formula, system, theory, remark, "log10 θ_mol,eq (fractional, non-reactive) at 250 °C"
clean (0001) facet of Ru, "bis(ethylcyclopentadienyl)ruthenium adsorbed on a full inhibitor layer of 1,2-ethanedithiol (bound by ethanedithiol → C2H5S2* + ½ H2; 3.2 per nm²), less one molecule per cell,, 1.57 nm² supercell, gas pressure 10 Pa", transition-state theory on optB88-vdW//r2SCAN+rVV10, not checked against measurements; with estimated vibrations, -1.6
clean (0001) facet of Co, "(ethylcyclopentadienyl)(pyrrolyl)ruthenium adsorbed, 0.84 nm² supercell, gas pressure 10 Pa", transition-state theory on rev-vdW-DF2//r2SCAN+rVV10, this method missed its lab check on desorption; crowded by its periodic images; the adsorbed molecule has a nearly broken bond, 0.0
"native oxide of Co metal (wurtzite CoO(0001) model, 5.7 bridging OH groups per nm²)", "MoCl5 adsorbed, 1.40 nm² supercell, gas pressure 10 Pa", transition-state theory on r2SCAN+rVV10, not checked against measurements; includes a rearrangement of the surface, 0.0
"amorphous Si₃N₄ film surface with NH₂ and NH site densities of 4.3 and 4.3 nm⁻², respectively", "bis(cyclopentadienyl)dihydridomolybdenum adsorbed, 1.16 nm² supercell, gas pressure 10 Pa", transition-state theory on ωB97M-V//r2SCAN+rVV10, not checked against measurements; one patch of a glass that a learned potential made; the slab has a lower form, -4.9
"amorphous Si2N2O with 1.7 NH2, 3.4 OH and 3.4 NH per nm²", "(tert-butyl)phosphine adsorbed, 1.18 nm² cell, gas at 10 Pa", transition-state theory on r2SCAN+rVV10, not checked against measurements; one patch of a glass that a learned potential made; the slab has a lower form, -7.6
amorphous SiO₂ with 4.1 OH/nm², "tricarbonyl(1,3-cyclohexadiene)ruthenium adsorbed on a full inhibitor layer of (dimethylamino)trimethylsilane (bound by SiMe3(NMe2) + H* → SiC3H9* + C2H7N; 2.8 per nm²), less one molecule per cell,, 1.45 nm² supercell, gas pressure 10 Pa", transition-state theory on ωB97M-V//r2SCAN+rVV10, not checked against measurements; one patch of a glass that a learned potential made; the slab has a lower form; with estimated vibrations, -7.7
amorphous TiO₂ with 4.1 OH/nm², "tetrakis(dimethylamido)hafnium adsorbed on a full inhibitor layer of 3-hexyne (bound by hexyne + H* → C6H11*; 2.7 per nm²), 1.46 nm² supercell, gas pressure 10 Pa", transition-state theory on r2SCAN+rVV10, not checked against measurements; one patch of a glass that a learned potential made; with estimated vibrations, -9.6
amorphous Al₂O₃ with 7.2 OH/nm², "dichlorobis(cyclopentadienyl)hafnium adsorbed, 1.11 nm² supercell, gas pressure 10 Pa", transition-state theory on HSE06-D3(BJ)//r2SCAN+rVV10, not checked against measurements; one patch of a glass that a learned potential made; the slab has a lower form, -0.9